With r²SCAN+rVV10//rev-vdW-DF2, we obtain for CHOH on acac-precovered Ru(101̄5) (1.8 acac/nm²) (1.69 nm² cell, acac: acetylacetonate) (remark: the same calculation in rev-vdW-DF2 missed its lab check on clean surfaces; the clean surface's cell may differ in width) a weakening of adsorption relative to the clean surface (positive if weaker) of -0.09 eV.